[r2SCAN] monoclinic Sc2Ta4C3P3 [C2/c]: mean Bader effective charge QB of Sc = 1.63 e, mean Bader effective charge QB of Ta = 1.74 e, mean Bader effective charge QB of C = -2.00 e, mean Bader effective charge QB of P = -1.42 e
[r2SCAN] Cu14InGa [P4/mmm]: Re εr at 633 nm wavelength = -13, ε″(633 nm) = 5.1
[r2SCAN+U] NiP2TeO8 [P21/m]: occupation n_5p per Te atom = 1.8, Te 5p-band center vs. VBM (occupied states) = -5.53 eV, occupation n_2p per O atom = 5.0, O 2p-band center vs. VBM (occupied states) = -3.15 eV
[r2SCAN+U] monoclinic Co2TeO3 [C2/c]: electron effective mass along the b axis = 0.64 m_e, conduction-band effective mass along c = 0.66 m_e, electron effective mass perpendicular to the bc plane = 1.4 m_e
[r2SCAN] Cu3ZnSi [R-3m]: occupation n_3d per Cu atom = 9.8, Cu 3d-band center vs. EF (occupied states) = -3.72 eV, occupation n_3d per Zn atom = 10, Zn 3d-band center vs. EF (occupied states) = -7.64 eV, occupation n_3p per Si atom = 3.3, Si 3p-band center vs. EF (occupied states) = -4.01 eV
[r2SCAN] orthorhombic CrCo2Os [Cmcm]: saturation magnetization = 0.20 T, spin polarization P at the Fermi energy = 35 %
[r2SCAN] Li3Pm2SmS6 [C2/m]: electron density-of-states effective mass = 1.2 m_e, conduction band effective density of states Nc at room temperature = 3.2e+19 cm^-3, splitting between the lowest and second-lowest conduction bands = 0.59 eV, hole effective mass mp* = 0.96 m_e, DOS effective mass m*_DOS (holes) = 2.1 m_e, VB effective density of states at room temperature = 7.7e+19 cm^-3
[r2SCAN] monoclinic Sn5As4Se [C2/m]: absorption cross section per unit volume of a small sphere in water from 400 to 700 nm = 8.2 μm²/μm³, absorption cross section per unit volume of a small sphere in water from 700 to 1350 nm = 5.2 μm²/μm³
[r2SCAN+U shifted to the HSE06 gap] triclinic Na4MgNi4O10 [P1]: RI at 589 nm (vibration direction 30° from b) = 2.26, refractive index at 589 nm for light polarized at 9° to a = 2.83, refractive index at 47° from [001] at a wavelength of 589 nm = 3.03
[r2SCAN+rVV10] trigonal Sc2S3 [P-3m1]: E_hull = 80 meV per atom, crystal binding energy relative to isolated atoms = 5.67 eV/atom, mass density = 2.87 g/cm3; vs lab value: Sc2S3 (Fddd): cohesive energy = 5.71 eV per atom (heats of formation), density = 2.897 g/cm³ (directly measured density)
[r2SCAN] cubic Ca6Pb2N [Fm-3m]: zz component of the Ca electric-field-gradient tensor in its principal axis system = -2.75 ×10²¹ V/m², Ca quadrupolar asymmetry parameter ηQ = 0.00, modulus of the calcium nuclear quadrupole coupling e²Qq/h = 2.72 MHz, highest NQR transition frequency for Ca = 0.582 MHz, zz component of the Pb electric-field-gradient tensor in its principal axis system = 0.00 ×10²¹ V/m², zz component of the N electric-field-gradient tensor in its principal axis system = 0.00 ×10²¹ V/m²
[r2SCAN] tetragonal Hf3TiPd2 [P4mm]: shortest Ti–Pd bond length = 2.75 Å, shortest Hf–Pd bond length = 2.86 Å
[r2SCAN+rVV10] triclinic C24H24I6N12O2 [P-1]: occupation n_2p per N atom = 3.4, N 2p-band center vs. VBM (occupied states) = -4.48 eV, occupation n_5p per I atom = 5.2, I 5p-band center vs. VBM (occupied states) = -1.16 eV
[r2SCAN] orthorhombic Sr3In2Ge [Cmcm]: average atomic basin volume of strontium from Bader analysis = 23.1 Å3, average atomic basin volume of indium from Bader analysis = 45.6 Å3, average atomic basin volume of germanium from Bader analysis = 41.8 Å3
[r2SCAN] monoclinic Sr2AuSn [P21/m]: lightness (L*) = 75, a* = 3, CIE b* = 7, chroma in the CIE L*a*b* colour space = 7
[HSE06] ReN2 [P21/c]: theoretical band gap Eg = 0.17 eV
[r2SCAN] trigonal La2Pd3PtGa2 [P3m1] (remark: metallic, and in good metals electrons carry most of the heat): B/G ratio = 2.99, P-wave velocity VP = 3.85 km/s, S-wave velocity VS = 1.85 km/s, average elastic wave velocity vm = 2.08 km/s, T_Debye = 226 K, κ_min = 0.56 W/m-K
[r2SCAN+U] rhombohedral KNiPO4 [R-3]: electron density-of-states effective mass = 28 m_e, conduction band effective density of states Nc at room temperature = 3.8e+21 cm^-3, gap to the next-higher conduction band in the same spin channel = 0.00 eV, hole effective mass mp* = 4.5 m_e, DOS effective mass m*_DOS (holes) = 8.8 m_e, VB effective density of states at room temperature = 6.5e+20 cm^-3
[r2SCAN+rVV10] monoclinic C12H10CdCl2N2O6 [P21/c]: mean Bader effective charge QB of N = -1.33 e, mean Bader effective charge QB of H = 0.33 e, mean Bader effective charge QB of Cd = 1.37 e, mean Bader effective charge QB of C = 0.50 e, mean Bader effective charge QB of O = -1.26 e, mean Bader effective charge QB of Cl = -0.22 e
[r2SCAN] monoclinic LaMg11In [C2/m]: energy width ΔE of the hyperbolic window = 0.00 eV, mean imaginary part of the interband dielectric function from 800 to 2500 nm = 61
[r2SCAN shifted to the HSE06 gap] monoclinic Na2TiSe3 [P21/m]: refractive index at 28° from [001] at a wavelength of 589 nm = 3.10, index of refraction for b-polarized light (589 nm) = 3.73, refractive index at 589 nm for light polarized at 32° to a = 3.49
[r2SCAN] Ti6MoGa [P-6m2]: occupation n_3d per Ti atom = 2.9, Ti 3d-band center vs. EF (occupied states) = -1.45 eV, occupation n_4d per Mo atom = 5.5, Mo 4d-band center vs. EF (occupied states) = -1.94 eV, occupation n_4s per Ga atom = 1.2, Ga 4s-band center vs. EF (occupied states) = -7.06 eV
[r2SCAN+U+rVV10 shifted to the HSE06 gap] rhombohedral K4MnBr6 [R-3c]: long-wavelength index of refraction = 1.71, electronic contribution to the dielectric constant = 2.94, refractive index at a wavelength of 589 nm = 1.74, long-wavelength birefringence = 0.003, birefringence Δn at 589 nm = 0.003, Abbe value = 35
[r2SCAN] Y8Te [P-62m]: zz component of the Te electric-field-gradient tensor in its principal axis system = -15.4 ×10²¹ V/m², Te quadrupolar asymmetry parameter ηQ = 0.00